Calculated properties

Task: estimate the r2SCAN+rVV10 result for K2Ce2SnSe6 in C2/m.
Answer: average Bader charge of K 0.81 e, average Bader charge of Ce 1.84 e, average Bader charge of Sn 0.99 e and average Bader charge of Se -1.05 e

Q: What does r2SCAN+rVV10 give for the Mössbauer hyperfine parameters of 121Sb in Cs2TlSb2Cl9 in P-3m1, no. 164?
A: The δIS (Sb, rel. to InSb) is -9.61 mm/s, the quadrupole coupling eQV_zz at the Sb site is 1.96 mm/s, the zz component of the Sb electric-field-gradient tensor in its principal axis system is -4.47 ×10²¹ V/m² and the (Vxx − Vyy)/Vzz at the Sb site is 0.00.

Task: estimate the r2SCAN+rVV10 result for C22H16CoN14S2 in P-1.
Answer: onset of opposite-spin states below the top of the valence band 0.62 eV and onset of opposite-spin states above the bottom of the conduction band 0.73 eV

Task: estimate the HSE06 result for Mg4Sb2O in I4/mmm.
Answer: calculated VBM–CBM gap 0.69 eV

Task: estimate the r2SCAN+U result for LiCrPO4 in P21/m.
Answer: me*[010] 8.7 m_e, effective mass of electrons at an angle of 3° to the normal of the ab plane 8.8 m_e and electron effective mass at 3° from the a axis 20 m_e

Task: estimate the r2SCAN+rVV10 result for AuSbTe in P21/c, no. 14.
Answer: stiffness coefficient c11 84.2 GPa, stiffness coefficient c12 24.8 GPa, stiffness coefficient c13 29.4 GPa, stiffness coefficient c22 26.8 GPa, stiffness coefficient c23 21.5 GPa and stiffness coefficient c33 87.0 GPa

Task: estimate the r2SCAN+rVV10 result for In5Sn2Bi4 in P2/m.
Answer: interband ε2 at 3 eV 13 and interband ε2 at 5 eV 3.2

Task: estimate the r2SCAN+rVV10 result for YAgTeS in P21.
Answer: bulk-to-shear modulus ratio 2.20, longitudinal elastic wave velocity (vl) 4.06 km/s, transverse acoustic velocity 2.16 km/s, average elastic wave velocity vm 2.41 km/s, Debye temperature TD 245 K and minimum lattice thermal conductivity κ_min 0.54 W/(m·K)